First-principles data

Calculations on HgBr2·H2O in Cmc21 with r2SCAN+rVV10 yield an E_hull of 81 meV per atom, an energy of cohesion of 2.59 eV/atom, a density ρ of 4.55 g/cm3 and a ΔHf (incl. SOC) of -0.721 eV/atom.